Computed values

Crystal, Space group, Case, Functional, Lattice strain Δd/d0 of the (0001) planes [%]
Cd4SSe2Te, P3m1, -1.5% biaxial strain parallel to (0001), r²SCAN, 1.329
MoSnS4, P-6m2, +0.75% biaxial strain parallel to (0001), PBE+D3(BJ), -0.226
MgS, P63mc, +1.2% biaxial strain parallel to (0001), LDA, -1.181
SnFe6LiGe3, R3m, -1.6% biaxial strain parallel to (0001), PBEsol, 1.312
NaK3Te2O6, P-3, -3.6% biaxial strain parallel to (0001), PBEsol, 1.242
Ta4Mo2RuCo, R-3m, +1% biaxial strain in the (0001) plane, PBEsol, -0.888
MnTa4S8, P63/mmc, +2.4% biaxial strain parallel to (0001), PBE, -0.954
Ge3N4, P31c, -1.6% biaxial strain parallel to (0001), PBEsol, 1.093
CaCu5-type Co5La, -, -1% biaxial strain parallel to (0001), PBE, 0.985
SnPt2S6, P-3m1, +2% biaxial strain in the (0001) plane, PBE+D3(BJ), -2.998
Ga5As2Sb3, R3m, +2% biaxial strain parallel to (0001), PBEsol, -1.012
CdGeN2, R3m, +2% biaxial strain in the (0001) plane, PBE, -1.142
ZnPbS2, R-3m, -1.5% biaxial strain parallel to (0001), rev-vdW-DF2, 1.812
wurtzite CdS, P63mc, -0.75% biaxial strain in the (0001) plane, PBE, 0.655
ZrLaBr2, R3m, +0.5% biaxial strain parallel to (0001), PBE+D3(BJ), -0.277
Cd2SrAs2, P-3m1, -1.2% biaxial strain parallel to (0001), PBEsol, 0.855